Q: What does PBE+D3(BJ) give for HfSnS₃Se [P3m1]?
A: The V/N is 22.9 Å³ per atom.

Q: What does PBE give for hexagonal close-packed molybdenum (remark: doubtful: it includes the strain energy of another functional's geometry)?
A: The E − E_bcc is 444.5 meV atom⁻¹.

Task: estimate the PBEsol result for lonsdaleite (carbon) [P6₃/mmc].
Answer: C33 1337 GPa and C44 462.4 GPa

Task: estimate the MACE-MPA-0 (machine-learned potential) result for Ta₂AsP [Imm2].
Answer: Hill shear modulus 122.0 GPa and Hill-averaged Young's modulus 304.5 GPa

Q: What does PBE+D3(BJ) give for SnReSe₄ [P6̄m2]?
A: The V/N is 22.3 Å³ per atom.

Q: What does HSE06@PBE give for β-NaFeO2-type zinc germanium nitride (+1.5% isotropic strain within the (001) plane)?
A: The calculated energy band gap is 3.04 eV.
In experiments on unstrained ZnGeN2 (Pna21), the band gap is 3.2 eV.

Q: What does GFN1-xTB (tight binding) give for Ga₂AlPAs₂ [I4̄m2] (+2% isotropic strain within the (001) plane)?
A: The V/N is 23.1 Å³ per atom.

Q: What does r2SCAN give for ZrMn₄Al₈ [I4/mmm] (at 4 gigapascals)?
A: The volumetric strain is -2.379 %.

Task: estimate the PBE result for W₂MoReTe₈ [Pm] (+1.6% isotropic strain within the (001) plane).
Answer: calculated energy band gap 0.00 eV

Q: What does PBE give for NiAs-type chromium monotelluride [P6₃/mmc] (ferromagnetic (101̄0) planes stacked antiferromagnetically)?
A: The average DOS within approximately ±0.4 eV of the Fermi level is 0.673 states/eV per atom and the maximum local spin moment is 3.080 μ_B.
Measurements on CrTe (NiAs type, P63/mmc) find an ordered moment of 2.45 μB (for Cr).

Task: estimate the GLLB-SC result for HfZrCl₈ [P2] (remark: doubtful).
Answer: hole conductivity effective mass (directional harmonic mean) 2.073 mₑ

Q: What does PBE give for InN [F-43m]?
A: The D_calc is 6.637 g/cm^3, the average nearest-neighbor distance is 2.187 Å, the lattice parameter a is 5.052 Å and the average of the 4 shortest interatomic distances from the In site is 2.187 Å.
Measurements on it find a density of 6.97 g/cm³ (cubic, X-ray) and a = 4.98 Å (cubic, 300 K).